Calculated properties

Formula & Symmetry & Theory & Unit-cell edge length a [Å] & Lattice constant b [Å] & c [Å] & D$_{calc}$ [g cm⁻³] & Average nearest-neighbor distance ⟨d$_{NN}$⟩ [Å] & Shortest interatomic distance [Å] \\
\hline
Ni$_{5}$Si & Pmmn & r²SCAN & 3.485 & 7.345 & 4.895 & 8.522 & 2.422 & 2.397 \\